First-principles data

Q: What does DFT-HSE06 give for CdAs2 in I4_122, #98 ([110] axis strained uniaxially by -2.4%)?
A: The calculated lowest direct band-gap energy E_dir is 1.441 eV.

Task: estimate the PBEsol+SOC result for Lu2S3 in R-3, #148.
Answer: calculated lowest direct band-gap energy E_dir 2.522 eV

Q: What does DFT-PBEsol give for K5AuO2Se in P4/mmm, #123 (fixed K5AuO2Te cell)?
A: The calculated lowest direct band-gap energy E_dir is 1.635 eV.

Task: estimate the HISS result for AuPbCl3 in Pm (on the lattice of AgPbCl3).
Answer: calculated lowest direct band-gap energy E_dir 4.885 eV